We ran rVV10 on Hf1 S2 Se3 Te1 Zr2 (space group No. 8) and found that its enthalpy of mixing ΔH_mix from the Cm end members HfZr₂S₂Se₄ and HfZr₂S₂Te₄ is 3.621 meV atom⁻¹.